Calculations on Pt(C3H4N2)2(H2O)2²⁺ (aq) (square planar, singlet, ligand bound by 2 ring N, protonated at ring N ×2; ligand, in any protonation state: imidazole) with ωB97M-V/SMD//B3LYP-D4 with 12 explicit outer waters yield a total intrinsic atomic orbital charge on the outer waters of 0.48 e.